crystal  system  theory  remark  result
the reaction MoCl4* → MoCl3* + Cl* on Mo/Si-terminated tetragonal MoSi2(110)  -  r2SCAN+rVV10//rev-vdW-DF2  the same calculation in rev-vdW-DF2 missed its lab check  reaction barrier measured from the adsorbed reactant 0.59 eV; ETS relative to the gas-phase reactant -4.49 eV
bare Cu(111)  band of the umbrella of CH3 bonded to Si (3 modes per cell) at the reacting site after the step SiMe3(NMe2) → SiMe3* + NMe2*, 0.9 nm² cell  r2SCAN+rVV10  such values missed their lab check in r2SCAN+rVV10; the product may have lower forms  intensity-weighted harmonic frequency ΣI_iω_i/ΣI_i 1249 cm-1; harmonic band position after H → D exchange 972 cm-1